Calculated properties

[DFT (PBEsol)] LaVMo2 (P2/m), keeping the HfVMo2 lattice: lowest Γ-point phonon frequency excluding acoustic modes (imaginary reported as negative) = 88.25 cm-1
[SevenNet-0 (machine-learned potential)] GeSi2 (P-3m1), (0001) biaxial strain, ε = +1%: lowest Γ-point phonon frequency excluding acoustic modes (imaginary reported as negative) = 77.31 cm-1